First-principles data

compound	symmetry	observed	functional	remark	formation energy [eV/atom]
orthorhombic AgCu$_5$Ti$_4$	Cmmm	-	r2SCAN+D3(BJ)-ATM	doubtful: it includes the strain energy of another functional's geometry	-0.03
orthorhombic Ge$_2$IrPd	Pmn2$_1$	-	mBEEF	doubtful: it includes the strain energy of another functional's geometry	-0.49
orthorhombic Bi$_4$In$_8$SSe$_3$	C222	-	AM05	doubtful: it includes the strain energy of another functional's geometry	-0.22
tetragonal In$_3$La$_{12}$Mg	P4/mmm	-	PBEsol	-	-0.25
monoclinic Au$_2$In$_4$Mg$_3$	C2/m	-	PBEsol	-	-0.27
triclinic Br$_4$Co$_3$CrTe$_4$	P1	-	optB88-vdW	doubtful: it includes the strain energy of another functional's geometry	-0.40
mullite-type Al$_4$Bi$_2$O$_9$	-	-	MS0	doubtful: it includes the strain energy of another functional's geometry	-2.61
trigonal Co$_3$Cu$_4$Ni$_3$	P3m1	-	r2SCAN+rVV10	-	0.02
Ta3B2	P4/mbm	-	r2SCAN	-	-0.74
tetragonal Ni$_4$Ru$_8$TiV$_3$	I4/mmm	-	PBEsol	-	-0.20
Au5Ag6Cu	Immm	-	PBEsol	-	-0.03
rhombohedral CsLaTe$_2$	R3m	-	HSE06	-	-1.70
rhombohedral C$_2$NbTa	R3m	-	PET-OMat-S (machine-learned potential)	-	-0.58
hexagonal Al$_2$Pt$_3$Sc	P6$_3$/mmc	-	PET-MAD-S 1.6 (machine-learned potential)	-	-1.25
cubic AlCuNbNi	F$\bar{4}$3m	-	PBEsol	-	-0.29
In3GaSc2P6	C222	-	PET-OMAD-S (machine-learned potential)	-	-0.44
orthorhombic Br$_3$CdTl	Pnma	-	HSE06	-	-1.04
monoclinic Pb$_2$SSe$_3$Ta$_2$	Cm	-	r2SCAN	-	-0.83
D03 Mg$_3$Pr	-	formation enthalpy = -46.7 kJ/mol	r2SCAN	doubtful	-0.09
orthorhombic CHf$_2$Zn	Cmcm	-	vdW-DF3-opt1	doubtful: it includes the strain energy of another functional's geometry	-0.68
monoclinic Ca$_2$NP$_3$SnZr	Pm	-	PBEsol	-	-0.85
Pt2Ga2Al	P-3m1	-	r2SCAN	-	-0.80
tetragonal AlCaGa$_2$Mg	I$\bar{4}$m2	-	LDA	doubtful: it includes the strain energy of another functional's geometry	-0.38
HfZrS2Te2	C2/m	-	SevenNet-0 (machine-learned potential)	doubtful: it includes the strain energy of another functional's geometry	-1.17